Computed values

Q: What does the Bethe-Salpeter equation for an X-ray absorption spectrum (on r²SCAN's bands) give for CdP4O11 (P-1) (element: O, site: O3) (remark: at one of O's 22 sites)?
A: The cross-section at the first peak of the O K edge by the Bethe-Salpeter equation is 2.73 Mb.

Task: estimate the DFT (r2SCAN) result for Cu₇Ge (Fm3̄m, no. 225).
Answer: formation energy 0.01 eV per atom

Q: What does TASK give for chalcopyrite CdGeP₂?
A: The computed excess of the least direct gap over the band gap in TASK is 0.00 eV.

Task: estimate the DFT (r2SCAN) result for MgHgTe₂ (I4̄2d, no. 122).
Answer: density 5.72 g/cm³ and energy above competing phases 13 meV/atom

Q: What does r²SCAN+rVV10 give for LiTaTeO₆ (R3, no. 146)?
A: The computed Kane energy of the transition across the least direct gap is 0.12 eV.

Q: What does r²SCAN+rVV10 give for the (101) surface of Ag2CdSiTe4 (I-42m)?
A: The surface energy is 0.42 J/m².

Task: estimate the r²SCAN+rVV10, for one domain at 0 K result for Zn₃MnSe₄ (P4̄3m, no. 215).
Answer: size of the longitudinal piezoelectric coefficient d along c 0.0 pC/N

Q: What does DFT (PBEsol) give for Nd2IrAg (P21/m)?
A: The volume is 23.9 Å³ per atom.

Task: estimate the DFT (PBEsol) result for La₂In (P6₃/mmc, no. 194).
Answer: formation energy -0.37 eV per atom

Task: estimate the DFT (r2SCAN) result for a Ti₄ZnN₂(001) slab (Cmcm, no. 63).
Answer: surface energy 2.28 J/m²

Task: estimate the r²SCAN+rVV10 result for BaSO4 (Pnma).
Answer: density 4.55 g/cm³, energy above competing phases -161 meV/atom and cohesive energy 5.30 eV/atom
When BaSO4 (Pnma) is measured, the density is 4.5 g/cm³ (rhombic) and the cohesive energy is 2929 kJ/mol, or 5.06 eV per atom (298 K, standard enthalpy of atomisation).

Task: estimate the r²SCAN+D4 result for Ta₂AsS₁₀ (P2₁2₁2, no. 18).
Answer: volume 25.9 Å³ per atom

Task: estimate the a photodiode's simulation (drift-diffusion, with HSE06's gap and carriers and r²SCAN+rVV10's spectrum) result for InSe₃ (P1, no. 1) (remark: for evenly absorbed light, since the calculation absorbs none).
Answer: photodiode bandwidth 0.53 GHz and saturation current density 80.0 A/cm²

Q: What does anisotropic Eliashberg theory in r²SCAN give for YPdGa (Pnma)?
A: The superconducting temperature by anisotropic Eliashberg theory in r2SCAN is 0.9 K.

Q: What does r²SCAN+rVV10 give for a PrAl₂Si₂(101̄2) slab (P3̄m1, no. 164)?
A: The surface energy is 1.05 J/m².

Q: What does DFT (r2SCAN) give for a Cu₁₂Al₃Si(101) slab (P4/mmm, no. 123)?
A: The surface energy is 1.43 J/m².

Task: estimate the DFT (r2SCAN) result for Sr(N3)2 (Fddd).
Answer: electronic permittivity by r2SCAN 2.84

Q: What does DFT (r2SCAN) give for HfZrC2 (P4/mmm)?
A: The density is 9.54 g/cm³, the energy above competing phases is 5 meV/atom, the cohesive energy is 7.88 eV/atom and the states at Fermi level is 0.12 per eV per atom.

Q: What does DFT (PBEsol) give for a face-centered cubic Pd(331) slab?
A: The surface energy is 1.96 J/m².
Measurements on Pd (fcc, Fm-3m) find a mean surface energy of 2.1 J/m².

Task: estimate the DFT (r2SCAN) result for Pd₅Au₃ (Cmmm, no. 65).
Answer: volume 15.9 Å³ per atom

Q: What does hybrid DFT (HSE06) give for CaTi₂O₅ (Pmmn, no. 59) (temperature: 300)?
A: The lattice thermal conductivity in its best direction at 300 K by the Boltzmann equation in HSE06 is 7.22 W/(m K), the mean lattice thermal conductivity with one isotope of each element at 300 K by the Boltzmann equation in HSE06 is 5.05 W/(m K), the share of the heat-carrying phonons' scattering that is by four-phonon collisions at 300 K by the Boltzmann equation in HSE06 is 8.3 %, the free path beyond which half of the heat is carried at 300 K by the Boltzmann equation in HSE06 is 8.8 nm, the lattice thermal conductivity along a at 300 K by the Boltzmann equation in HSE06 is 7.22 W/(m K) and the lattice thermal conductivity along b at 300 K by the Boltzmann equation in HSE06 is 4.35 W/(m K).

Task: estimate the r²SCAN, for the best-conducting or the mean polarisation result for TaNb₃In₂C₂ (P3m1, no. 156) (remark: above a zero of ε1 at 0.82 eV that is too damped to count).
Answer: energy of the lowest plasmon for the best-conducting or the mean polarisation 17.65 eV

Task: estimate the PBE0 result for CaY2O4 (Pnma).
Answer: static dielectric constant 23.9

Task: estimate the DFT (r2SCAN) result for Cu₂SiO₃ (Cmc2₁, no. 36).
Answer: magnetic moment 0.00 μB per atom

Task: estimate the DFT (r2SCAN) result for the (001) surface of DyScS3 (Pnma).
Answer: surface energy 0.87 J/m²

Task: estimate the r²SCAN's bands fitted to HSE06's (with spin-orbit coupling) result for rucklidgeite (PbBi₂Te₄) (R3̄m, no. 166) (temperature: 600, bands: hse06, carriers: holes, doping: 19).
Answer: band gap of the bands used, in HSE06 with spin-orbit coupling 0.18 eV

Q: What does HSEsol give for Ba₃Al₂P₄ (Pnma, no. 62)?
A: The magnetic moment is 0.00 μB per atom.

Task: estimate the DFT (r2SCAN) result for LuPt (Pnma, no. 62).
Answer: density 14.85 g/cm³, energy above competing phases -84 meV/atom, cohesive energy 6.39 eV/atom and states at Fermi level 0.52 per eV per atom

Task: estimate the DFT (PBEsol) result for Zr4Zn2O (C2/m).
Answer: computed band gap 0.00 eV

Q: What does phonons alone in r²SCAN, at 300 K give for Y₃InN₂ (P6₃/mmc, no. 194)?
A: The mean free path of electrons at 300 K in r2SCAN, with any correction for spin-orbit coupling is 6.3 nm and the phonon-limited resistivity at 300 K is 34.90 μΩ cm.

Task: estimate the DFT (r2SCAN) result for Sr5Ta4O15 (P-3c1).
Answer: shear modulus 73 GPa and Young's modulus 186 GPa

Q: What does r²SCAN+rVV10 give for Nd₄B₄O₁₁F₂ (C2/c, no. 15)?
A: The shear modulus is 76 GPa and the Young's modulus is 197 GPa.